First-principles data

1. Fe5Ge2Te2 in P-3m1: r2SCAN (remark: the magnetic order is undecided) net moment 1.27 μB/atom
2. FeSbO4 (iron(III) antimonate) in I41md: r2SCAN largest atomic moment 3.88 μB, magnetisation 0.00 T, lead of parallel spins over the best other order -149 meV per magnetic atom
3. Rb2SiBrF5 in P4/nmm: r2SCAN+rVV10 volume 20.5 Å³/atom
4. Y3Fe4Ni2Ge3Si3 in Imm2: r2SCAN volume 15.9 Å³/atom
5. La4Pt3As2Te2 in Imm2: PBE net moment 0.00 μB/atom
6. NaZnP in P63/mmc: r2SCAN net moment 0.00 μB/atom
7. Cr2S in Fm-3m: r2SCAN largest atomic moment 3.50 μB, magnetisation 0.00 T, size of the spin polarisation at Fermi level 0.0 %, lead of parallel spins over the best other order -349 meV per magnetic atom
8. SeO2Cl2 in P21/c: r2SCAN+D4 net moment 0.00 μB/atom